First-principles data

crystal  space group  case  method  remark  result
Si(CH3)4 + HCl → SiCl(CH3)3 + CH4 (gas-phase protonolysis)  -  -  CCSD(T)//ωB97X-D3(BJ)  -  enthalpy change from reactants to products at 298 K -111.7 kJ mol⁻¹
Co  Fm-3m  self-supporting film (orientation (111), thickness 2.2 nm), 11 monolayers  PBEsol  not checked against measurements  energy ΔE above the bulk crystalline phase (T = 0 K) 0.145 eV per atom; effective surface energy γ_eff at 0 K (excess energy per nominal area) 2.47 J m⁻²
cyclo-CH(SiH3)CHCHCHCH adsorbed on the Co/Si-terminated CoSi2(110) surface  -  -  detailed balance with unit sticking on optB88-vdW//rev-vdW-DF2  the same calculation in rev-vdW-DF2 missed its lab check on binding energies  log10(kd/s⁻¹) for desorption at 200 °C 4.6; log10(kd/s⁻¹) for desorption at 300 °C 7.0; log10(kd/s⁻¹) for desorption at 400 °C 8.7
hydroxylated monoclinic HfO2(-111) surface (2.3 terminal OH/nm², 2.3 bridging OH/nm²)  -  F atom (bonded to Mo, and to Hf of the surface; one of 3 alike) of intact adsorbed MoF6, coverage = 0.76/nm2  HSE06 ΔSCF on r2SCAN+rVV10 geometries  not checked against measurements; partly dissociated, with a bond stretched by over 18%  F 1s core-electron binding energy shift (ΔCEBE) relative to F bound to Mo in an isolated MoF6 molecule -3.20 eV
reaction MoF5* + BH2* → MoF4* + BH2F* on Mo(110) precovered with 23.2 B per nm²  -  cell cross-section 1.12 nm^2  optB88-vdW//rev-vdW-DF2  this method puts whole depositions too far uphill; a ligand has nearly left the adsorbed molecule; an adsorbed state may be short-lived; a bond is so stretched that an adsorbate may be little more than its pieces  ΔEr (each adsorbed species calculated separately) -1.16 eV
gas-phase reaction Ga(NHMe)3 → GaH(NHMe)2 + HN=CH2  -  -  transition-state theory on r2SCAN-D4//PBE0-D3(BJ)  not checked against measurements  log10 of the HPL rate constant k∞ in s⁻¹ at 200 °C -7.7; log10 of the HPL rate constant k∞ in s⁻¹ at 300 °C -4.1; log10 of the HPL rate constant k∞ in s⁻¹ at 400 °C -1.5
a-InZnO (In:Zn = 1:5)  -  Zn atom (bonded to 4 O; 3.99 Å from the defect) (the higher in coupling of 2 such) at interstitial H (charge -1; as H on metal; nearest metals Zn at 1.6 Å, Zn at 1.7 Å, Zn at 2.7 Å, Zn at 2.7 Å and Zn at 2.8 Å)  LAK on r2SCAN geometries  such values missed their lab check; a learned potential made the glass; usually not the lowest form at this charge  ⁶⁷Zn NQCC (C_Q) 23.9 MHz
wurtzite BeO  P63mc  vacancy of Be next to interstitial H, in its lowest form at each charge  HSE06  not checked against measurements  relaxation volume in charge state 0 2.6 Å3; strain derivative of the formation energy in charge state 0 under tensile biaxial strain in the (001) plane -77 meV/%; strain derivative of the defect formation energy for uniaxial stress along [100] (tensile strain positive), charge state 0, minimum over defect orientations -45 meV/%; strain derivative of the defect formation energy for uniaxial stress along [100] (tensile strain positive), charge state 0, maximum over defect orientations -21 meV/%
Si–Cl bond cleavage in SiCl(OH)2-Cl via acid hydrolysis with H3O⁺ in water  -  3 additional explicit water molecules, 1 M etchant, associative mechanism  PBE0-D3(BJ)/SMD//B3LYP-D4  this method missed its lab check; the change with temperature is unreliable; probably too high, as the hydronium must stay beside the bond  log10 k (Eyring, per bond, k in s⁻¹, 80 °C, 1 M etchant) 0.9; log10 k (Eyring, per bond, k in s⁻¹, 160 °C, 1 M etchant) 1.3
ZnTe  F-43m  antiphase boundary on (110), after sliding sideways from the ideal structure, with 2×10²⁰ free holes per cm³  r2SCAN  -  excess volume per unit fault area, ΔV/A 0.108 Å
H-passivated Ge(100)-2×1 surface with H–Ge–Ge–H dimers  -  ordered monolayer of the alkene C6H12 (Ge-H* + R-CH=CH2 → Ge-CH2CH2R*, R = butyl), 3.13 molecules/nm², 1 per cell  optB88-vdW on rev-vdW-DF2 geometries  this kind of calculation missed its lab check; such changes were mostly too negative  coating-induced work function change Δφ from the vacuum level shift under flat-band conditions -0.66 eV
a-InZnO (In:Zn = 1:1)  -  In atom (bonded to 5 O and 1 H; to 6 O without the defect; 2.24 Å from the defect) at an O vacancy holding two H (charge +2; as one H on metal and a hydroxyl; the missing O was bonded to 3 In and 1 Zn; nearest metals Zn at 1.9 Å, In at 2.2 Å, In at 2.2 Å, In at 2.7 Å and Zn at 3.3 Å)  r2SCAN  such values missed their lab check, which had only other elements; a learned potential made the glass; the structure isn't a minimum in HSE06  quadrupole coupling constant C_Q of ¹¹⁵In -165 MHz; electric field gradient asymmetry parameter 0.40
O vacancy with added NH near the a-HfO2/a-In2O3 interface  -  5.4 angstroms inside the HfO2 (amorphous) from interface 1  HISS  one site in one model; a nearby site is lower; a lower state of another sort isn't counted; a lower structure may be missing; not checked against measurements  binding energy relative to an isolated NH radical (positive if bound) with the Fermi level at the conduction band minimum of amorphous In2O3 4.88 eV
dipolar dissociation (DD) channel e⁻ + Te(OH)2 → [OH]⁻ + [Te(OH)]⁺ + e⁻ (gas phase)  -  -  B2GP-PLYP-D3(BJ)//ωB97X-D3(BJ)  not checked against measurements  reaction threshold energy from thermochemistry at 0 K 9.61 eV
adsorbed CH2NH2 on the Si-terminated (011) surface of MnP-type RhSi (axis convention b < a < c)  -  -  rev-vdW-DF2  -  net charge of the adsorbed species by Bader analysis -0.49 e; work function shift on adsorption at 1 adsorbate per 1.58 nm² -0.45 eV; wavenumber of the stiffest harmonic adsorbate mode 3422 cm⁻¹
copper cluster (n = 4) on a bare MgO(100) substrate  -  unreacted with the surface  r2SCAN+rVV10  this method missed its lab check; the flat form isn't level  energy of the heaped or upright form less the flat-lying form -0.14 eV
the gas-phase dissociation TiCl3(OAc)⁻ → TiCl3 + OAc⁻  -  -  ωB97M-V//ωB97X-D3(BJ)  not checked against measurements  dissociation energy (T = 0 K) 3.57 eV
reaction Al(iPr-amd)I2* → Al(iPr-amd)I* + I* on Al/Co-terminated CoAl(110)  -  iPr-amd: N,N'-diisopropylacetamidinate  harmonic transition-state theory on RPBE//rev-vdW-DF2  a bond is so stretched that an adsorbate may be little more than its pieces; the program warned about an electronic state  log10 of the reverse rate coefficient in s⁻¹ per surface site at 300 °C, for unit coverages of the reacting species 6.5
pair of neutral Br and Ir atoms in vacuum  -  lowest-energy state found, with respect to the isolated atoms  scalar-relativistic Hartree-Fock  not checked against measurements  potential energy of interaction with the atoms 0.35 Å apart 9198.3 eV; potential energy of interaction with the atoms 0.4 Å apart 6319.3 eV; potential energy of interaction with the atoms 0.45 Å apart 4461.1 eV; potential energy of interaction with the atoms 0.5 Å apart 3181.0 eV; potential energy of interaction with the atoms 0.6 Å apart 1666.7 eV; potential energy of interaction with the atoms 0.7 Å apart 943.2 eV
the reaction CH3C(C)CHC(C)CH3* → CH3C(C)CH* + CH3CC* on Ru(0001) precovered with 2.0 CN per nm²  -  1.02 nm² cell  harmonic transition-state theory on rev-vdW-DF2  this method missed its lab check on clean surfaces' barriers  log10 of the forward rate coefficient in s⁻¹ at 200 °C -1.4; log10 of the forward rate coefficient in s⁻¹ at 300 °C 1.2; log10 of the forward rate coefficient in s⁻¹ at 400 °C 3.1; log10 of the reverse rate coefficient in s⁻¹ per surface site at 300 °C, for unit coverages of the reacting species 3.9
gas-phase dissociative electron attachment e⁻ + GeMe3(OSiH3) → GeMe3 + SiH3O⁻  -  -  ωB97M-V//ωB97X-D3(BJ)  not checked against measurements  reaction threshold energy from thermochemistry at 0 K 1.63 eV
MoO2Cl2 on bare h-La2O3(0001)  -  molecular adsorption, coverage 0.83 nm⁻²  r2SCAN+rVV10  -  shortest bond from adsorbate Cl to surface La 2.98 Å; shortest bond from adsorbate O to surface La 2.61 Å; shortest bond from adsorbate Mo to surface O 1.90 Å; largest Δd(Mo-Cl) on adsorption 0.201 Å; largest Δd(Mo-O) on adsorption 0.048 Å
third transition state for Si–N bond cleavage by aqueous H3PO4 in the silicon nitride cluster model Si(NH2)(OH)2-N(SiH3)2  -  3 further explicit waters, etchant at 1 mol/L, associative path; at this point: Si-N breaks  B3LYP-D4/C-PCM  -  Si–N distance to the leaving group 2.454 Å; imag. freq. (abs. value) 169 cm⁻¹
a-WO3 with 4.1 OH/nm² (W native oxide model)  -  reaction O-H* + HfCpCl3 → O-HfCl3* + CpH (HfCpCl3 = trichloro(cyclopentadienyl)hafnium), 1.46 nm² periodic slab, gas held at 10 Pa  transition-state theory on r2SCAN+rVV10  this method missed its lab check on sticking probabilities; one patch of a glass that a learned potential made; with estimated vibrations  log10(r_net / s⁻¹) per site at 150 °C, competing reactions neglected 2.1; log10(r_net / s⁻¹) per site at 250 °C, competing reactions neglected 1.3; log10(r_net / s⁻¹) per site at 350 °C, competing reactions neglected 0.7; log10(r_net / s⁻¹) per site at 450 °C, competing reactions neglected 0.3
CF2 adsorbate on Ir(211)  -  -  rev-vdW-DF2  this method missed its lab check  formation energy referenced to gas-phase HF, CH4 and H2 1.32 eV
amorphous Ga2O3 (a-Ga2O3)  -  Ga atom (with a share of the trapped electrons; neighbours O at 1.97, 1.99, 1.99, 2.11 and 2.24 Å; nearest metal Ga at 2.67 Å; 1.61 Å from the defect) at an O vacancy (charge 0; the missing O was bonded to 3 Ga; nearest metals Ga at 1.5 Å, Ga at 1.6 Å, Ga at 2.2 Å, Ga at 3.4 Å and Ga at 3.5 Å)  r2SCAN  not checked against measurements; a learned potential made the glass; with the core hole its sign may differ  Ga 1s binding energy shift without final-state effects, relative to the Ga average in the defect-free film -0.20 eV; initial-state Ga 1s core-level shift (CLS) from the same atom's binding energy in the pristine structure -0.06 eV
the gas-phase dissociative electron attachment e⁻ + 2-C4F8 → CF3CFCFCF2⁻ + F  -  parent molecule: (E)-octafluoro-2-butene  B2GP-PLYP-D3(BJ)//ωB97X-D3(BJ)  not checked against measurements  reaction threshold energy from thermochemistry at 0 K 2.72 eV
methylated amorphous SiO2 (a model of SiOCH), with 2.8 Si-CH3 and 1.4 OH per nm², carrying the product of O-H* + MoF6 → O-MoF5* + HF  -  reaction MoF5* + H2 → MoHF4* + HF, 1.45 nm² cell, gas at 10 Pa  transition-state theory on ωB97M-V//r2SCAN+rVV10  not checked against measurements; one patch of a glass that a learned potential made; the slab may have a lower form  Arrhenius activation energy referenced to the adsorbed state at 250 °C 1.66 eV; common logarithm of the forward reaction rate coefficient (per second, from the adsorbed state) at 250 °C -6.4; log10 of the reverse rate constant in s⁻¹ at 250 °C 3.4; −kB d ln k_des/d(1/T) of the gaseous product at 250 °C 0.43 eV; base-10 logarithm of the product desorption rate constant in s⁻¹ at 250 °C 11.7; log10 of the reaction probability per impingement at T = 250 °C -18.6
gaseous SiH3(vinyl)⁺  -  doublet, cation of: vinylsilane  ωB97X-D3(BJ)  -  net Hirshfeld charge on the Si atom 0.46 e; Hirshfeld charge per terminal H on the central Si atom -0.01 e; Hirshfeld group charge q(CH=CH₂) 0.58 e; integrated spin density on the Si atom (Hirshfeld partitioning) 0.07; lowest net Hirshfeld spin on a single-atom hydrogen ligand of the silicon center 0.00; maximum Hirshfeld spin population on a single terminal H atom bonded to the central Si 0.05
amorphous Al2O3 with 7.2 OH per nm²  -  reaction O-[C3H9Si]* + MoCl5 → O-MoCl4* + [C3H9Si]Cl at a full inhibitor layer of (dimethylamino)trimethylsilane (bound by SiMe3(NMe2) + H* → SiC3H9* + C2H7N; 2.7 per nm²), 1.11 nm² cell  r2SCAN+rVV10  one patch of a glass that a learned potential made; the slab has a lower form  transition-state Si–Cl distance (reacting atoms) 2.44 Å; transition-state Mo–O distance (reacting atoms) 1.89 Å; transition-state Si–O distance (reacting atoms) 2.20 Å; transition-state Mo–Cl distance (reacting atoms) 2.47 Å
gaseous Co(C2H4)  -  name: (ethylene)cobalt  r2SCAN-D4//ωB97X-D3(BJ)  not checked against measurements; a ground state's spin is unsure  ionization energy (adiabatic) 6.41 eV; vertical electron affinity EA_v 0.47 eV; adiabatic electron affinity (AEA) 0.51 eV; vertical detachment energy of the anion 0.51 eV
antiferrodistortive SrTiO3  -  strontium–oxygen divacancy, charge +1, spin 1/2, on the O site with 4 Sr and 2 Ti at a mean 2.49 Å, about C1 symmetry, nucleus: O with 2 Ti at 1.95 to 1.98 Å and 2 Sr at 2.60 to 2.67 Å, 2.89 Å from the atom with the most spin, mean of 2 alike  r2SCAN on HSE06 geometries  this charge is never the stable one; some of the distortion may be the host's own  ¹⁷O quadrupolar coupling constant CQ -1.19 MHz; Voronoi spin population of the atom 0.033 electrons